Simulation summary

ZrTe2 (R-3m, No. 166) by rVV10 → N(E) within ~0.2 eV of EF 0.303 states/eV per atom, mean Fermi velocity ⟨vF⟩ 4.522 10⁵ m/s
Au5Ge (C2/m, No. 12) by HISS (remark: doubtful: it relaxed to a cell whose proportions differ from the given one's by over 8%) → N(E) within ~0.2 eV of EF 0.249 states/eV per atom
C54 TiGe2 (Fddd), -1% biaxial strain in the (100) plane by r²SCAN+D3(BJ)-ATM → N(E) within ~0.2 eV of EF 0.316 states/eV per atom, total energy per atom referenced to zero strain 3.170 meV/atom, average in-plane stress (tensile positive) -3.358 GPa
HfZrCu (P4/mmm, No. 123) by r²SCAN+rVV10 (remark: doubtful: the average over energy may be far from the value at the Fermi level itself, and can even change the other way) → N(E) within ~0.2 eV of EF 0.510 states/eV per atom
AgIr7 (P4/mmm) by r²SCAN+SOC → N(E) within ~0.2 eV of EF 0.838 states/eV per atom
La2Zn3InAl4 (Amm2, No. 38) by PBEsol → N(E) within ~0.2 eV of EF 0.257 states/eV per atom, shear modulus (VRH average) 41.68 GPa, Hill-averaged Young's modulus 106.0 GPa, Poisson's ratio (Voigt–Reuss–Hill average) 0.272, polycrystalline longitudinal sound velocity 4.825 km/s, polycrystalline transverse sound velocity 2.702 km/s
CrB4 (Immm, No. 71), -1.6% (001) biaxial strain by vdW-DF3-opt1 → N(E) within ~0.2 eV of EF 0.089 states/eV per atom, total energy per atom referenced to zero strain 8.050 meV/atom, average in-plane stress (tensile positive) -11.34 GPa
IrNiCuAl (F-43m) by SCAN → N(E) within ~0.2 eV of EF 0.434 states/eV per atom, mean Fermi velocity ⟨vF⟩ 4.739 10⁵ m/s
Sc2CoAg (P4/mmm), at 6 GPa by LDA → N(E) within ~0.2 eV of EF 0.775 states/eV per atom, mean Fermi velocity ⟨vF⟩ 3.794 10⁵ m/s, DOS spin polarization near EF -0.23 %, maximum local spin moment 0.278 Bohr magnetons
BaMg (Cmcm, No. 63) by HSE06 (remark: doubtful: it relaxed to a cell whose proportions differ from the given one's by over 8%) → N(E) within ~0.2 eV of EF 0.826 states/eV per atom, mean Fermi velocity ⟨vF⟩ 2.921 10⁵ m/s
Ga3InNAs3 (Pmm2, No. 25) by r2SCAN → N(E) within ~0.2 eV of EF 0.021 states/eV per atom
MnGa2Al6 (P-62m, No. 189) by HSE06 (remark: doubtful) → N(E) within ~0.2 eV of EF 0.232 states/eV per atom